Crystal, Symmetry, Case, Method, Remark, Result
initially pristine α-quartz SiO2(0001) siloxane surface in which 7.0 oxygen atoms per nm² have each been exchanged for 2 Cl, -, "reaction O(surface) + Cl2(g) → 2 Cl(surface) + 1/2 O2(g), 1.44 nm² surface cell", r2SCAN+rVV10, "not checked against measurements; a rebuilt layer, which a real surface needn't reach", mean energy of reaction for building up this coverage from zero 0.49 eV
wurtzite AlN, P63mc, "Ca on Al's site next to Hf on Al's site, charge +1, spin 1/2, about C1 symmetry, nucleus: N with 3 Al at 1.90 to 1.94 Å and 1 Ca at 2.19 Å, with the most spin", DD-PBE0 on HSE06 geometries, -, ¹⁴N isotropic hyperfine coupling constant 24.0 MHz; ¹⁴N anisotropic hyperfine constant b (A∥ = a + 2b) 35.7 MHz; ¹⁴N quadrupole coupling constant e²qQ/h 4.98 MHz; Voronoi atomic spin population ρ 0.746 electrons
hydroxylated m-ZrO2(-111) slab with 4.5 bridge-bonded OH per nm² of surface, -, "N atom (bonded to 2 H and C, and to Zr of the surface; donating an H bond to O) of intact adsorbed BuNH2, coverage 0.75 × 10¹⁴ cm⁻²", r2SCAN ΔSCF on r2SCAN+rVV10 geometries, not checked against measurements; a bond of the surface opens, core-level N 1s binding-energy shift (relative to N bonded to 2 H and C in gaseous BuNH2) -0.65 eV; initial-state part of the N 1s shift (relative to N bonded to 2 H and C in gaseous BuNH2) 1.10 eV; final-state (screening) part of the N 1s shift (relative to N bonded to 2 H and C in gaseous BuNH2) -1.75 eV
low-density amorphous structure of InGaZnO4 at 4.75 grams per cubic centimetre, -, "In atom (with a share of the trapped electrons; neighbours O at 2.07, 2.30 and 2.31 Å; nearest metal In at 2.80 Å; 1.41 Å from the defect) at an O vacancy with one H 3.0 Å away (charge -1; as H on metal; the missing O was bonded to 2 In and 1 Zn; the metals nearest to the vacant site are In at 1.4 Å, In at 2.4 Å, Zn at 2.6 Å, Ga at 3.1 Å and In at 3.7 Å)", DFT-r2SCAN, "such values missed their lab check, which had only other elements; a learned potential made the glass; metals trap two of the electrons, and in HSE06 such forms are almost never as stable as charge +1", indium-115 quadrupolar coupling C_Q -405 MHz; η (EFG) 0.17
otherwise H-terminated InN(0001), -, "reaction InCH3(g) + NH2* → NH(InH(CH3))* (insertion in a surface bond) at a surface In atom, θ_H = 0.75 ML, neighbouring In site occupied by H, cell area 1.30 nm²", HSE06-D3(BJ)//r2SCAN+rVV10, not checked against measurements; a higher saddle may lie on the way; the path was followed in a higher electronic state; the surface rearranged as it relaxed, activation energy from the adsorbed state 2.49 eV; ΔE‡ measured from the infinitely separated reactants -0.22 eV; reverse activation barrier Ea(rev) 0.84 eV
[Au(C2H7NO)(OH)] in water, -, "linear, singlet, ligand bound by 1 amine N, protonated at alcohol O; ligand, in any protonation state: ethanolamine", B3LYP-D4/C-PCM with no outer waters, -, r(Au–N_amine) 2.075 Å; Au–OH bond length 2.018 Å
reaction EtCpH* → (EtCp)* + H* on Ni/Si-terminated NiSi(111) precovered with 1.9 (EtCp) per nm², -, "1.54 nm² cell, EtCpH: 1-ethylcyclopentadiene", harmonic transition-state theory on optB88-vdW//rev-vdW-DF2, the same calculation in rev-vdW-DF2 missed its lab check on clean surfaces' barriers, "200 °C forward rate constant, log10(k/s⁻¹) 9.1; 300 °C forward rate constant, log10(k/s⁻¹) 9.9; 400 °C forward rate constant, log10(k/s⁻¹) 10.5; log10 of the backward rate constant in site⁻¹ s⁻¹ at 300 °C and unit coverages 2.3"
CH3CH2OH* → CH3CHOH* + H* on Rh(111) precovered with 3.0 CH2CHCH2/nm², -, surface cell area 1.01 nm², RPBE//rev-vdW-DF2, -, reverse activation barrier from the separately adsorbed products 0.47 eV
reaction of aqueous HF2⁻ and NH4⁺ with Si(OSiH3)(SiH3)2-H that breaks its Si-H bond (a cluster representing the native oxide on silicon), -, "3 more waters included explicitly, 1 mol dm⁻³ etchant with its components already associated, proceeds associatively", r2SCAN-D4/SMD//B3LYP-D4, this method missed its lab check, Gibbs free energy barrier at 25 °C (largest rise from the reactants or any preceding minimum) 52.5 kJ/mol; log10 of the Eyring rate constant per bond (s⁻¹) at 25 °C and 1 M preassociated etchant 3.6
"fluorinated monoclinic HfO2(001), with 7.6 bridging F per nm²", -, "Br atom (bonded to H, and to Hf of the surface) of intact adsorbed HBr, coverage 0.95 per nm²", HSE06 ΔSCF on r2SCAN+rVV10 geometries, "its lab check passed, but had no case like this; one of several forms of this termination; the surface is metastable, as it has a lower form; at best metastable, as a reacted form is lower", "Br 3d5/2 binding energy (referenced to the vacuum level of the adsorbate-free surface, calibrated to one measured line) 77.02 eV"
(110) face of Si with one Si–H bond per top-layer atom, -, "ordered monolayer of the alkene C14H28 (Si-H* + R-CH=CH2 → Si-CH2CH2R*, R = dodecyl), 3.19 molecules/nm², 2 per cell", rev-vdW-DF2, -, "number of gauche defects in the chains 0 per cell; mean molecule–substrate bond count 1 per molecule; avg. bond length, adsorbate C to substrate Si 1.92 Å"
β-Si3N4(0001) with 6.0 NH2/nm² and 6.0 NH/nm², -, "band of the symmetric N-H stretch of weakly hydrogen-bonded NH2 bonded to Si (3 modes per cell) at the reacting site before the step N-H* + Si(nPr)(OMe)3 → N-Si(nPr)(OMe)2* + MeOH, cell area 1.5 nm²", rev-vdW-DF2, such values missed their lab check in r2SCAN+rVV10, ω_harm (intensity-weighted mean) 3391 1/cm
"S_Si in C54-TiSi2(131) (Si/Ti termination, site depth 4.6 Å)", -, lattice parameters a < b < c, BEEF-vdW on rescaled rev-vdW-DF2 geometries, the same calculation in rev-vdW-DF2 missed its lab check on pure metals, "E_sub (S from H2S(g) − H2(g), Si to Si(s)) -0.03 eV"
ordered Ga0.75Al0.25P, No. 215, "As(Al) defect, ordered alloy", DFT-HSE06, -, "nearest-neighbour As–P distance, charge state +2 2.34 Å; As off-site displacement, q = +2 0.01 Å; nearest-neighbour As–P distance, charge state -1 2.38 Å; As off-site displacement, q = -1 0.99 Å"
In-Zn-O in the amorphous phase (In:Zn at. ratio 1:5), -, "In atom (bonded to 6 O; 3.60 Å from the defect) at an O vacancy holding one H (charge +1; as H on metal; the missing O was bonded to 4 Zn; nearest metals Zn at 1.9 Å, Zn at 1.9 Å, Zn at 2.1 Å, Zn at 2.6 Å and Zn at 3.2 Å)", DFT-r2SCAN, "not checked against measurements; a learned potential made the glass; without the cell's charged background, about 0.2 eV higher per unit of positive charge; with the core hole its sign may differ", "In 1s binding energy shift without final-state effects, relative to the In average in the defect-free film -0.39 eV; change in the atom's initial-state In 1s binding energy on introducing the defect 0.14 eV"
CH3CHI adsorbed on Ru(0001) precovered with 1.9 chd per nm², -, "1.59 nm² cell, chd: 1,3-cyclohexadiene", r2SCAN+rVV10//rev-vdW-DF2, the same calculation in rev-vdW-DF2 missed its lab check on clean surfaces; an adsorbed state may be short-lived; the clean surface's cell may differ in width, change in E_ads with respect to the pristine surface (positive = less strongly bound) 0.38 eV